DFT results

a Ta adatom on Cu(110) was studied in r2SCAN+rVV10 (remark: the adatom is metastable, as it's lower once it enters or rearranges the surface), where its minimum adatom–Cu distance in the ground-state adsorption geometry equals 2.43 Å, its h$_{ad}$ at the global-minimum site (zero at the clean surface's outermost atom) equals 1.14 Å, its Bader charge at the lowest-energy site equals 0.79 e and its absolute Hirshfeld spin moment of the adatom at its most stable site equals 0.96 μB.
gaseous AlMe(NiPr2)⁻ (anion of: (diisopropylamido)(methyl)aluminium) was studied in ωB97M-V//ωB97X-D3(BJ), where its 2S+1 (ground state) equals 1.
Within DD-RSH-CAM, the point defect $\mathrm{Sb_{Hf}}$ in ordered Hf$_{0.5}$Zr$_{0.5}$O$_2$ (#65) (remark: this method missed its lab check) is found to have a highest stable charge state of 1 e and a lowest charge state that is stable of -1 e.
substitutional B at a top-layer Sc site of the Sc-terminated ScSi(010) surface (axes c < a < b, B relaxes off the site) was studied in rev-vdW-DF2, where its B height above the topmost atoms of the clean surface equals -0.73 Å, its B off-centering distance equals 1.47 Å, its shortest d(B–Si) equals 1.97 Å, its Bader effective charge of B equals -1.68 e and its maximum relaxation distance of any host atom equals 0.45 Å.
cleavage of chlorine from surface-bound SiClI$_3$, with SiI$_3$ and Cl both staying adsorbed, on CoSi$_2$(111) terminated by silicon was studied in r2SCAN+rVV10//rev-vdW-DF2 (remark: not checked against measurements), where its energy change of the surface reaction, each species adsorbed on its own equals -1.25 eV.
An O atom (bonded to 1 In and 2 Ga; 3.14 Å from the defect) at interstitial H (charge -1; as H on metal; nearest metals In at 1.7 Å, In at 3.1 Å, In at 3.2 Å, Ga at 3.4 Å and Ga at 3.5 Å) in a-In–Ga–Zn–O with cation ratio In:Ga:Zn = 2:2:1 was studied in HSE06 on r2SCAN geometries (remark: such values missed their lab check; a learned potential made the glass; usually not the lowest form at this charge; includes a lasting rearrangement of the glass), where its oxygen-17 quadrupolar coupling C_Q equals 5.97 MHz.
Within r2SCAN+rVV10, monoclinic (P21/c) Hf0.5Zr0.5O2 (clamped to the polar phase's (001) plane at +1% biaxial strain, in its own lowest orientation, one quasi-random Hf16Zr16O64 cell) (remark: not checked against measurements) is found to have an energy relative to the polar o-phase (Pca2_1) film of -37.9 meV per formula unit.
An O atom (bonded to 3 In and 1 Ga; 2.76 Å from the defect) at interstitial H (charge -1; as a hydroxyl; nearest metals In at 2.7 Å, In at 2.7 Å, In at 2.7 Å, Ga at 2.8 Å and In at 3.2 Å) in amorphous oxide of In and Ga in the atomic ratio 3:1 was studied in DFT (r2SCAN) (remark: such values missed their lab check; a learned potential made the glass; metals trap two of the electrons, and in HSE06 such forms are almost never as stable as charge +1; includes a lasting rearrangement of the glass), where its oxygen-17 quadrupolar coupling C_Q equals 2.63 MHz and its electric-field-gradient (EFG) asymmetry η equals 0.30.
Within r2SCAN+rVV10, an unsupported slab model of β-Ga$_2$O$_3$(001) built from 6 cation layers of the C2/m crystal (orientation referred to a 12.2 Å × 3.0 Å × 5.8 Å cell, in-plane strain ε$_{xx}$ = ε$_{yy}$ = -2%, uncovered faces) (remark: not checked against measurements) is found to have an effective coordination number in cation layer 1 from the surface, averaged over both faces of 3.9, an effective coordination number in cation layer 2 from the surface, averaged over both faces of 4.4 and an effective coordination number in cation layer 3 from the surface, averaged over both faces of 4.9.
wurtzite-type Al$_{0.67}$Sc$_{0.33}$N doped with silicon on 8.33% of the cation sites and carbon on 8.33% of the anion sites (fully relaxed, single Al$_{28}$Sc$_{16}$Si$_4$C$_4$N$_{44}$ SQS) was studied in DFT (r2SCAN) (remark: the same calculation in HSE06 missed its lab check), where its calculated electronic band gap (counting any defect levels) equals 2.32 eV.
Within DFT (r2SCAN), Si at the Σ3 (112)[1-10] symmetric tilt grain boundary in bcc Mo (one solute atom per 0.73 nm²) (remark: not checked against measurements) is found to have a surface binding energy of the solute relative to a substitutional site in bulk Mo, negative for binding, at the most stable site on either fracture surface of -1.44 eV.
Within PW6B95-D3(BJ)//ωB97X-D3(BJ), the gas-phase silylation Rh(C2H4)2Cp + SiH4 → Rh(C2H4)2(SiH3) + CpH (remark: not checked against measurements) is found to have a H(products) − H(reactants) at 298 K of 102.2 kJ mol⁻¹.
Within r2SCAN + Landauer transport, Cu at the Σ11 (113)[1-10] symmetric tilt grain boundary in fcc Ir (substituting for Ir, 8.16 solute atoms per nm²) (remark: this method missed its lab check on pure metals' clean boundaries; may not be converged) is found to have an excess specific resistance relative to the clean boundary of 0.259 fΩ m², a specific resistance of 0.543 fΩ m², a mean electron reflection probability of 52.5 % and an area-normalised Landauer conductance, G/A of 0.9671 ×10¹⁵ S/m².
amorphous indium gallium zinc oxide (In:Ga:Zn = 5:1:3 in atomic ratio) with interstitial fluorine (electron chemical potential at the CBM, ½F$_2$ as the reservoir) was studied in DD-PBE0 (remark: a learned potential made the glass; not checked against measurements), where its standard deviation of the formation energy over sites, charge state -1 equals 0.29 eV.
Within DFT (PBEsol), wurtzite AlN doped with 8.33% In on the cation sites ((0001) film, 0% biaxial strain, one Al$_{44}$In$_4$N$_{48}$ SQS) (remark: not checked against measurements) is found to have an open-circuit longitudinal sound velocity along the c axis of 9.99 km s⁻¹.
An O atom (bonded to 3 In and 1 Zn at 2.19 to 2.26 Å) in amorphous In-Zn oxide (In:Zn = 1:1) (defect-free, quenched sample 2) was studied in DFT (r2SCAN) (remark: such values missed their lab check; a learned potential made the glass), where its oxygen-17 quadrupolar coupling C_Q equals -2.61 MHz and its electric-field-gradient (EFG) asymmetry η equals 0.39.
An In atom (bonded to 6 O; 2.65 Å from the defect) at interstitial H (charge -1; as a hydroxyl; nearest metals In at 2.4 Å, In at 2.7 Å, In at 2.7 Å, In at 2.8 Å and In at 3.0 Å) in amorphous In-Ga oxide (In:Ga = 1:2) was studied in HSE06 on r2SCAN geometries (remark: such values missed their lab check, which had only other elements; a learned potential made the glass; it may ionize in a larger cell; metals trap two of the electrons, and in HSE06 such forms are almost never as stable as charge +1; includes a lasting rearrangement of the glass), where its ¹¹⁵In quadrupolar coupling constant C_Q equals -196 MHz.
Within one-shot HSE06 on r2SCAN+rVV10 orbitals and geometries, a freestanding Al$_2$O$_3$ thin film with (100) surfaces and 5 cation layers derived from the bulk θ structure (C2/m) (indices defined for lattice constants 11.8, 2.9, 5.6 Å, nothing adsorbed) (remark: not checked against measurements; the k-mesh can miss a band edge) is found to have an ionization energy (IE) on the side with the higher vacuum energy of 9.38 eV, an ionisation energy on the lower-vacuum-level side of 6.76 eV, an electron affinity of the surface with the higher vacuum level of 4.41 eV, a lower-vacuum-level-side electron affinity of 1.79 eV and a calculated electronic band gap (counting any surface states) of 4.98 eV.
monoclinic (P21/c) ZrO2 with Sc on 6.25% of the cation sites and compensating vacancies on 1.56% of the O sites (clamped to the polar phase's (001) plane at +1% biaxial strain, in its own lowest orientation, one quasi-random Zr30Sc2O63 cell) was studied in DFT (PBEsol) (remark: not checked against measurements), where its energy relative to the polar o-phase (Pca2_1) film equals -51.0 meV per formula unit.
Within rev-vdW-DF2, a 3-layer stack of MoSe2 in AbA CaC AcA stacking (sites lettered from the bottom, anions in capitals) (remark: not checked against measurements) is found to have a difference in mean electrostatic potential at the atomic sites (layer 2 minus layer 1, counted from the bottom) of 61.4 mV and a difference in mean electrostatic potential at the atomic sites (layer 3 minus layer 2, counted from the bottom) of -9.1 mV.
LaB$_6$ (#221) (geometry optimized at the r²SCAN level) was studied in r2SCAN + spin-orbit coupling + Boltzmann transport with a constant mean free path (remark: not checked against measurements), where its Δρ$_⊥$/ρ$_0$ (orbital, averaged over three axes, Bλ = 100 T·nm) equals 1.1 %, its Δρ$_⊥$/ρ$_0$ (orbital, averaged over three axes, Bλ = 1000 T·nm) equals 17 %, its three-axis-averaged longitudinal orbital magnetoresistance at Bλ = 100 T·nm equals 1.2 % and its three-axis-averaged longitudinal orbital magnetoresistance at Bλ = 1000 T·nm equals 16 %.
gaseous GaH(NH2) (name: amidohydridogallium) was studied in binary-encounter-Bethe (BEB) theory on Hartree-Fock orbitals with an ωB97M-V threshold (remark: not checked against measurements), where its k$_{iz}$ (Maxwellian, T$_e$ = 2 eV) equals 3.8e-16 m³/s, its k$_{iz}$ (Maxwellian, T$_e$ = 3 eV) equals 2.3e-15 m³/s, its k$_{iz}$ (Maxwellian, T$_e$ = 5 eV) equals 1.1e-14 m³/s and its k$_{iz}$ (Maxwellian, T$_e$ = 10 eV) equals 5e-14 m³/s.
Within DFT (r2SCAN), Mg on Ta's site in amorphous Ta50N32O18 (mean over sites) (remark: not checked against measurements; a learned potential made the glass; sites were chosen for an easy hop of the host's atom) is found to have an E$_{bind}$ to an adjacent Ta vacancy (> 0 for attraction) of 0.25 eV.
Within r2SCAN ΔSCF on r2SCAN+rVV10 geometries, a C atom (bonded to 3 H and Si; one of 3 alike) of intact adsorbed SiMe3(NMe2) on α-cristobalite SiO2(101) with 4.9 F per nm² (coverage 0.61 per nm²) (remark: not checked against measurements) is found to have a ΔBE(C 1s) vs. C bonded to 3 H and 1 Si in Me3SiNMe2(g) of 0.81 eV, a ΔBE_initial(C 1s) vs. C bonded to 3 H and Si in SiMe3(NMe2)(g) of 1.52 eV and a final-state (relaxation) part of the C 1s binding-energy shift vs C bound to 3 H and one Si in gaseous (dimethylamino)trimethylsilane of -0.71 eV.
Within r2SCAN+rVV10, TMCS adsorbed on a bare TiN(100) surface (molecular adsorption, coverage 0.86 nm⁻²) (remark: at best metastable, as a reacted form is lower in r2SCAN+rVV10) is found to have a surface deformation energy of 0.03 eV, an energy cost of distorting the adsorbate from its free geometry to its adsorbed geometry of 0.06 eV, an interaction energy of the strained adsorbate and surface in the distortion/interaction analysis of -0.79 eV and a nonlocal correlation contribution to the adsorption energy (dispersion) of -0.43 eV.
gaseous GaMe2(OCH2CF3) (name: dimethyl(2,2,2-trifluoroethoxo)gallium) was studied in PBE0-D3(BJ)//ωB97X-D3(BJ) (remark: not checked against measurements), where its ionization energy without geometry relaxation equals 9.77 eV, its AIE equals 8.95 eV, its EA (adiabatic) equals 0.36 eV and its anion VDE equals 1.42 eV.
the MnP-type RhSi(011) slab in which one Rh atom 0.8 Å below the Si-terminated surface is replaced by C (carbon atom shifts off its nominal site on relaxing, crystal axes b < a < c) was studied in BEEF-vdW on rescaled rev-vdW-DF2 geometries (remark: the same calculation in rev-vdW-DF2 missed its lab check on pure metals; reference state: a whole plane shifted sideways, so it may depend on the slab's size), where its segregation energy relative to the equivalent site 3.3 Å below the surface (negative if this site is favored) equals 0.04 eV.
A Zn atom (neighbours O at 2.02, 2.04, 2.08, 2.13, 2.35 and 2.36 Å; nearest metal Zn at 2.71 Å; 2.47 Å from the defect) at interstitial H (charge +1; as a hydroxyl; nearest metals Zn at 2.4 Å, Zn at 2.4 Å, Zn at 2.5 Å, Zn at 2.7 Å and Zn at 2.8 Å) in a-In–Ga–Zn–O with cation ratio In:Ga:Zn = 1:1:4 was studied in LAK ΔSCF on r2SCAN geometries (remark: not checked against measurements; a learned potential made the glass; without the cell's charged background, about 0.2 eV higher per unit of positive charge), where its ΔBE(Zn 2p) relative to the Zn mean in the defect-free film equals -0.29 eV.
A Ga atom (bonded to 4 O; 3.81 Å from the defect) at interstitial H (charge +1; as a hydroxyl; nearest metals Zn at 2.5 Å, Ga at 2.5 Å, Zn at 2.5 Å, Ga at 2.7 Å and Zn at 3.0 Å) in low-density non-crystalline InGaZnO$_4$ (mass density 5.53 g/cm³) was studied in HSE06 on r2SCAN geometries (remark: such values missed their lab check; a learned potential made the glass), where its ⁷¹Ga QCC (C_Q) equals -12.3 MHz.
Within harmonic transition-state theory on r2SCAN+rVV10//rev-vdW-DF2, the reaction NH3* → NH2* + H* on Ru(0001) precovered with 5.9 NH per nm² (1.02 nm² cell) (remark: the same calculation in rev-vdW-DF2 missed its lab check on clean surfaces' barriers) is found to have a base-10 logarithm of the forward reaction rate constant in s⁻¹ at 200 °C of 2.1, a base-10 logarithm of the forward reaction rate constant in s⁻¹ at 300 °C of 4.1 and a base-10 logarithm of the forward reaction rate constant in s⁻¹ at 400 °C of 5.4.
Within r2SCAN+rVV10, a C atom (in C2H3O2; bonded to 3 H and C) of reacted acetic acid (split into C2H3O2 (on Zn) and H (on O)) on hydroxylated w-ZnO(0001) with a bridging OH coverage of 5.6 nm⁻² (coverage = 0.92/nm2) (remark: the slab has an unscreened polarization field; other products may be lower) is found to have a C–H bond length of 1.09 Å, a length of the C–C bond of 1.51 Å and a height relative to the topmost heavy atom of the surface before adsorption of 2.8 Å.
gaseous W(NtBu)(NMe2) (name: (tert-butylimido)(dimethylamido)tungsten) was studied in ωB97M-V without VV10//ωB97X-D3(BJ) (remark: a ground state's spin is unsure), where its electric dipole moment equals 2.15 D.